compound, space group, system, method, remark, result
1T-palladium diselenide, -, -, r²SCAN, -, average DOS within approximately ±0.2 eV of the Fermi level 0.372 states/eV per atom; mean Fermi speed 4.970 10⁵ m/s
ScTiTaO6, P-31c, -, GGA-PBEsol, -, single-crystal elastic constant C13 116.4 GPa; single-crystal elastic constant C33 214.6 GPa; single-crystal elastic constant C44 93.85 GPa; Poisson's ratio (Hill) 0.286; aggregate compressional wave velocity VP 7.115 km s⁻¹; shear sound speed (polycrystalline) 3.894 km s⁻¹
AlPt2Cd, P4/mmm, lattice parameters set to MgPt2Al values, MS-PBEl, -, calculated E_gap 0.00 eV
LiNbO3-type NiTiO3, -, -, HSE12s, not the ground state, calculated E_gap 4.29 eV
Rh5InAl4, P4/mmm, -, r²SCAN+rVV10, doubtful: it includes the strain energy of another functional's geometry, formation enthalpy -1.03 eV/atom
AlZnLa, P6_3mc, [11-20]–[1-100] shear strain: +3.38%, PET-OMat-S (machine-learned potential), -, E_strain 3.022 meV atom⁻¹; shear stress component 1.191 GPa
AlRbP, C2/m, -, GGA-PBEsol, -, directional harmonic mean hole mass ⟨1/mh*⟩⁻¹ 0.468 mₑ
ZrSnPt2S8, C2/m, on the lattice of TiSnPt2S8, r²SCAN, -, electron effective mass m* 0.37 mₑ
Na2O, P42/mnm, -, LDA, -, single-crystal elastic constant C33 106.4 GPa; single-crystal elastic constant C44 28.83 GPa; Poisson's ratio (Hill) 0.318
ZnGeN2, R-3m, -, WC, -, formation enthalpy 0.70 eV/atom
ZnCd2Sc, Fm-3m, lattice parameters set to ScAu2Zn values, r²SCAN, -, single-crystal elastic constant C44 66.89 GPa; Poisson's ratio (Hill) 0.353
Pb3HgSSe3, Pm, -, r²SCAN, -, calculated E_gap 0.58 eV
CrTa11, Cmmm, -, r²SCAN, -, average volume per atom 17.6 A^3/atom
CuVTe2, P2_1/m, parallel spins, r²SCAN, -, total magnetic moment per atom 0.50 μB/atom
GaMgSiN3, Cc, +2% (001) biaxial strain, PBE0, -, calculated smallest direct gap 5.473 eV
KSbTe2, R3m, -, PET-OMat-S (machine-learned potential), -, polycrystalline shear modulus in the Voigt-Reuss-Hill approximation 12.22 GPa; polycrystalline Young's modulus (Hill) 31.54 GPa; single-crystal elastic constant C11 42.43 GPa; single-crystal elastic constant C12 17.13 GPa; single-crystal elastic constant C13 17.10 GPa; single-crystal elastic constant C33 38.83 GPa